DFT results

[r²SCAN+rVV10] orthorhombic RbBiHgTe3 (space group Cmcm, #63): mean atomic volume = 35.3 A^3/atom
[r²SCAN+U+rVV10] KCuCrCl6 (space group C2): conduction-band effective mass = 23.00 m_0